DFT results

Q: What does r2SCAN+rVV10//rev-vdW-DF2 give for cyclo[CCCH2CH2CCHCH2CH]* + O* → cyclo[CCCH2CH2CCCH2CH]* + OH* on Ru(0001) (remark: not checked against measurements)?
A: The reaction energy E_rxn, non-interacting separate adsorbates is 0.34 eV.

Task: estimate the PBEsol on r2SCAN+rVV10 geometries result for an isolated slab with 8 metal-atom layers built from bulk P42/nmc Hf0.5Zr0.5O2 in the (112) orientation (indexed on a 3.6 × 3.6 × 5.2 Å cell, Hf and Zr in alternate planes, with 1 HF taken up on each face per 37 Å² cell) (remark: not checked against measurements; it may have no barrier to the lower form; rough, as the bare film leaves this phase; only metastable).
Answer: ΔE per adsorbed HF with respect to the clean film (negative when adsorption is favored) -2.293 eV

Task: estimate the r2SCAN-D4//ωB97X-D3(BJ) result for the gas-phase dissociation InH2(NMe3) → InH2 + NMe3 (remark: not checked against measurements).
Answer: bond cleavage energy at 0 K 0.80 eV

Task: estimate the r2SCAN+rVV10 result for a 5-layer stack of WSe2 in AbA CaC AcA CaC AcA stacking (sites lettered from the bottom, anions in capitals).
Answer: out-of-plane distance between the interfacial atomic planes of layers 1 and 2 from the bottom 3.281 Å, out-of-plane distance between the interfacial atomic planes of layers 2 and 3 from the bottom 3.261 Å, out-of-plane distance between the interfacial atomic planes of layers 3 and 4 from the bottom 3.261 Å and out-of-plane distance between the interfacial atomic planes of layers 4 and 5 from the bottom 3.268 Å

Task: estimate the LAK on r2SCAN geometries result for a Ga atom (with a share of the trapped electrons; neighbours O at 1.82, 1.85 and 2.00 Å; nearest metal Ga at 2.53 Å; 1.67 Å from the defect) at an O vacancy (charge 0; the missing O was bonded to 1 In, 2 Ga and 1 Zn; nearest metals Ga at 1.6 Å, Ga at 1.7 Å, Zn at 1.8 Å, In at 2.8 Å and Ga at 3.2 Å) in amorphous In-Ga-Zn oxide (In:Ga:Zn = 1:3:6) (remark: such values missed their lab check; a learned potential made the glass).
Answer: quadrupole interaction constant C_Q of the ⁷¹Ga nucleus 24.8 MHz and quadrupole asymmetry parameter η 0.75

Q: What does ωB97M-V//ωB97X-D3(BJ) give for the gas-phase ion-pair formation e⁻ + SnF4(OMe2) → SnF4⁻ + Me2O⁺ + e⁻ (remark: not checked against measurements)?
A: The 0 K thermochemical limit for the reaction is 8.18 eV.

Q: What does scalar-relativistic r2SCAN give for a single gas-phase pair of neutral Sn and Hf atoms (lowest electronic state found, the interaction energy over the bare nuclei's repulsion) (remark: not checked against measurements)?
A: The φ(r = 0.4 Å) is 0.0617, the φ(r = 0.45 Å) is 0.0477, the φ(r = 0.5 Å) is 0.0375, the φ(r = 0.6 Å) is 0.0244, the φ(r = 0.7 Å) is 0.0163 and the φ(r = 0.8 Å) is 0.0109.

Task: estimate the DFT-r2SCAN result for a freestanding (111) thin film (t = 0.44 nm) of Rh (Fm-3m, #225) (2 atomic layers) (remark: not checked against measurements; the relaxation wasn't fully converged; magnetic here, unlike the bulk, perhaps spuriously).
Answer: per-atom excess energy E_exc vs. bulk (0 K) 0.868 eV atom⁻¹ and energy relative to bulk, normalised to the nominal surface area (T = 0 K) 2.22 J/m²

Task: estimate the transition-state theory on ωB97M-V//r2SCAN+rVV10 result for the reaction N-H* + GeCl4 → N-GeCl3* + HCl on NH2/OH/NH-terminated amorphous Si2N2O (1.7, 3.4 and 3.4 groups/nm², respectively) (1.18 nm² cell, gas at 10 Pa) (remark: not checked against measurements; its edge-sharing tetrahedra may be unusually reactive; one patch of a glass that a learned potential made; the slab has a lower form).
Answer: activation energy from the local Arrhenius slope for gaseous product desorption at 250 °C 0.30 eV and decadic logarithm of the rate constant for release of the gaseous product from the surface in s⁻¹ at 250 °C 12.3

Task: estimate the r2SCAN+rVV10 result for the reaction PH3(g) → PH2* + H* (dissociative adsorption) at neighbouring atoms of two dimers in one row (bare Si and bare Si) on unpassivated, adsorbate-free Si(001) surface, 2×1 (2.36 nm² cell).
Answer: difference in zero-point energy between the transition state and the adsorbed state -0.12 eV, ZPE(TS) − ZPE(separated reactants) -0.02 eV and change in zero-point energy on adsorption, before reaction 0.10 eV

Task: estimate the PBE0-D3(BJ)//ωB97X-D3(BJ) result for the gas-phase dissociative electron attachment e⁻ + Sb(SiMe3) → Sb + SiMe3⁻ (remark: not checked against measurements).
Answer: 0 K thermochemical limit for the reaction 1.63 eV

Task: estimate the ωB97M-V//ωB97X-D3(BJ) result for the gas-phase dissociation Ir(Me-amd) → Ir + Me-amd (Me-amd: N,N'-dimethylacetamidinato) (remark: not checked against measurements; includes a large, rough spin-orbit shift).
Answer: bond cleavage energy at 0 K 2.92 eV